Q: What does PBEsol give for randomly distributed C interstitials in cubic CoAl (cobalt monoaluminide) [Pm3̄m] (11.8 per 100 host sites, ferromagnetic initial configuration) (remark: a cell changed shape, which a film might not allow; not fully relaxed)?
A: The minimum interatomic distance r_min for C-C pairs is 2.77 angstrom, the shortest C–Al distance is 1.96 angstrom, the shortest C–Co distance is 1.68 angstrom, the minimum interatomic distance r_min for Al-Al pairs is 2.61 angstrom, the shortest Al–Co distance is 2.24 angstrom and the minimum interatomic distance r_min for Co-Co pairs is 2.46 angstrom.

Task: estimate the PBEsol result for amorphous Ni30Al45C25 (melt-quenched) (remark: some light atoms bonded to each other; not fully relaxed; a learned potential made the glass).
Answer: separation of the closest pair of C atoms 1.30 angstrom, minimum C–Ni interatomic distance 1.77 angstrom, minimum C–Al interatomic distance 1.89 angstrom, separation of the closest pair of Ni atoms 2.39 angstrom, minimum Ni–Al interatomic distance 2.29 angstrom and separation of the closest pair of Al atoms 2.50 angstrom